According to r2SCAN + SOC, VMn2CoIr2Ga2 (space group P-4m2) has an orbital moment per V atom (M ∥ c) of 0.009 Bohr magnetons, an orbital moment per Mn atom (M ∥ c) of 0.052 Bohr magnetons, an orbital moment per Co atom (M ∥ c) of 0.015 Bohr magnetons and a μ_orb of Mn (spins ∥ [110]) of 0.053 Bohr magnetons. According to r2SCAN + SOC, C16H20MnN6O8 (space group P-1, No. 2) has a magnetic anisotropy energy density of 0.0038 MJ/m³ and a magnetic anisotropy energy (MAE) of 0.010 meV per magnetic atom. At the r2SCAN + SOC level, FePt9In2 (space group P4/mmm, No. 123) shows a magnetic anisotropy energy density of -1.59 MJ/m³ and a magnetic anisotropy energy (MAE) of -1.9 meV per magnetic atom. Measurements on TiO2 (P42/mnm) find an electronic permittivity of 7 (rutile, single crystal, direction not clearly stated). According to r2SCAN with independent particles and G0W0's gap, rutile titanium dioxide (space group P42/mnm, No. 136) (geometry: r2SCAN) has an optical permittivity ε_opt of 6.12. At the HSE06 + SOC level, SnI2 (tin(II) iodide) (space group C2/m, No. 12) shows an intrinsic carrier density at 900 K of 3.6e+14 per cm³. At the r2SCAN level, La3PdPt2Sn3 (space group P-62m, No. 189) shows a Pt-site Vzz of 37.7 ×10²¹ V/m² and an asymmetry parameter of the electric field gradient at Pt of 0.00. At the r2SCAN level, Pt7InB2 (space group C222) shows a universal anisotropy of 1.6. According to r2SCAN + SOC, V2Ni3Pd2 (space group C2/m, No. 12) has a magnetic anisotropy energy density of 0.093 MJ/m³ and a magnetic anisotropy energy (MAE) of 0.025 meV per magnetic atom. According to r2SCAN, ordered Mg0.5Zn0.5Au (space group P63/mmc, No. 194) has an Au-site Vzz of -12.1 ×10²¹ V/m² and an asymmetry parameter of the electric field gradient at Au of 0.00. According to G0W0@HSE06, BiCuOSe (bismuth copper oxyselenide) (space group P4/nmm, No. 129) (geometry: r2SCAN) has a calculated minimum direct band gap of 1.37 eV. According to r2SCAN+rVV10, RbAuGeSe3 (space group C2/m, No. 12) has an Au-site Vzz of -51.0 ×10²¹ V/m² and an asymmetry parameter of the electric field gradient at Au of 0.03. At the r2SCAN with HSE06 band edges level, a niobium-on-silver antisite in AgNb3O8 (space group Ibam, No. 72) (at the chemical potentials of the host's decomposition phases) (remark: further charges may be stable) shows an energy of defect formation with the Fermi level at the gap centre of 2.46 eV. According to r2SCAN + SOC, Nb3Fe8Ir (space group P3m1, No. 156) has an orbital moment per Ir atom (M ∥ c) of 0.134 Bohr magnetons and a m_orb(Ir) for M ∥ a of 0.135 Bohr magnetons. According to HSE06 + SOC, electrons as charge carriers in Ba2CaBi2 (space group Cmc21, No. 36) has a Seebeck coefficient S at T = 900 K and doping concentration 1e+18 cm⁻³ of -530 μV K⁻¹, a Seebeck coefficient S at T = 900 K and doping concentration 1e+19 cm⁻³ of -353 μV K⁻¹, a Seebeck coefficient S at T = 900 K and doping concentration 1e+20 cm⁻³ of -179 μV K⁻¹ and a Seebeck coefficient S at T = 900 K and doping concentration 1e+21 cm⁻³ of -80 μV K⁻¹. According to r2SCAN with HSE06 band edges, a barium-on-strontium antisite in Ba2SrO3 (space group Immm, No. 71) (in the growth environment that most promotes this defect) has an energy of defect formation with the Fermi level at the gap centre of -0.06 eV. According to HSE06, substitutional fluorine on the selenium site in Ag3SbSe2S2 (space group C2, No. 5) has a (-1/+1) charge transition level above the VBM of 0.89 eV and a (-1/+1) charge transition level below the CBM of 0.19 eV. According to r2SCAN, Li4Al3Si3O12Cl (space group P-43n, No. 218) (remark: signs depend on the cell's orientation) has a purely electronic Pockels coefficient r41 of -0.16 pm/V. According to HSE06, the vacancy–hydrogen complex (V_O–H_i) in rhombohedral perovskite lanthanum aluminate (remark: the atom fills the vacancy) has a metastable (+1/+2) charge transition level above the VBM of 0.13 eV and a metastable (+1/+2) charge transition level below the CBM of 5.33 eV. At the r2SCAN level, Fe3Pd4Au (space group Pmma) shows an Au-site Vzz of -5.47 ×10²¹ V/m², an asymmetry parameter of the electric field gradient at Au of 0.00, a magnitude of e²qQ/h at the Au site of 72.3 MHz and a position of the highest-frequency peak in the gold NQR spectrum of 36.2 MHz. According to r2SCAN+rVV10 and r2SCAN, ZnGa2Te3S (space group P1, No. 1) has an effective mass of the hole polaron of 0.47 m_0. At the r2SCAN + SOC level, V2Au3 (space group P4/nmm, No. 129) shows a magnetic anisotropy energy density of -1.52 MJ/m³ and a magnetic anisotropy energy (MAE) of -0.39 meV per magnetic atom. At the r2SCAN level, LaPdPtSi (space group P4/nmm, No. 129) shows a Pt-site Vzz of -30.0 ×10²¹ V/m² and an asymmetry parameter of the electric field gradient at Pt of 0.00. At the r2SCAN level, amorphous Co0.81P0.19 alloy (remark: a learned potential made the glass) shows an elastic modulus (E) of 144.012 GPa. According to r2SCAN, Ge2ON2 (space group Imm2) has an effective mass of the hole polaron of 2.6 m_0. According to HSE06, Ag3Mg4F12 (space group Im-3, No. 204) has a maximum absolute site-projected moment within Ag spheres of 0.26 Bohr magnetons. At the r2SCAN level, AuSiAs (space group C2, No. 5) shows an Au-site Vzz of 48.6 ×10²¹ V/m², an asymmetry parameter of the electric field gradient at Au of 0.15, a magnitude of e²qQ/h at the Au site of 643 MHz and a position of the highest-frequency peak in the gold NQR spectrum of 323 MHz. At the r2SCAN with HSE06 band edges level, substitutional nitrogen on the oxygen site in KPO3 (potassium metaphosphate) (space group P21/c, No. 14) (Wyckoff position 4e (0.16, 0.04, 0.14), at the chemical potential limit most favorable to the defect) shows an energy of defect formation with the Fermi level at the gap centre of 1.28 eV. According to r2SCAN + SOC, holes in Ba3Cd2Sb4 (space group C2/m, No. 12) (remark: The undoped crystal's own electrons and holes change the coefficient by 10 μV/K or more up to 10²⁰ per cm³ at 300 K, up to 10²⁰ at 600 K and up to 10²¹ at 900 K, and the second set's often at heavier doping and lower temperature too. Those values, of which some even have their sign reversed, hang on the overlap, and on giving electrons and holes the same relaxation time. r2SCAN can close a real gap. HSE06 gives these bands no gap) has a peak relaxation-time-normalized power factor at room temperature of 2.5 ×10¹⁰ W/(m K² s). According to HSE06 + SOC, 2H-tungsten diselenide has an intrinsic electrical conductivity in the a direction divided by the relaxation time at 600 K of 1.5e-05 ×10¹⁸ per Ω m s and an intrinsic c-axis conductivity per unit relaxation time (σc/τ) at T = 600 K of 9.8e-06 ×10¹⁸ per Ω m s. At the r2SCAN+rVV10 shifted to the HSE06 gap level, C18H14BrN3O2S (space group P-1, No. 2) shows a νd of 8.5. At the HSE06 level, a copper interstitial in a-O0.6364La0.1818Si0.1818 (remark: this method failed its lab check; a learned potential made the glass) shows a CTL standard deviation across sites, (+2/+1), relative to E_VBM of 0.38 eV, a CTL standard deviation across sites, (+1/0), relative to E_VBM of 0.22 eV, a CTL standard deviation across sites, (0/-1), relative to E_VBM of 0.44 eV and a CTL standard deviation across sites, (+1/-1), relative to E_VBM of 0.24 eV. At the HSE06 level, Sb on Sn's site in Cu2CdSnSe2S2 (space group C2) shows a (0/+1) charge transition level above the VBM of 0.61 eV and a (0/+1) charge transition level below the CBM of 0.25 eV.